Within transition-state theory on r2SCAN+rVV10 (no better than guessing on published processes), the initial uptake of tricarbonyl(trimethylenemethane)ruthenium after the inhibitor butanal (100 Pa; a full layer wherever it stays) on bare TiN(100) versus amorphous SiO2 with 4.1 OH per nm² (precursor at 10 Pa) (remark: this method missed its lab check on sticking probabilities; first steps on ideal surfaces, not a film's selectivity; one patch of a glass that a learned potential made; the reference surface relaxed to a lower form; the slab has a lower form; this approach missed its lab check on selectivity; uptake on TiN(100) is rough) is found to have a log10 of the uptake rate on TiN(100) over that on SiO$_{2}$ at 150 °C of -23.8.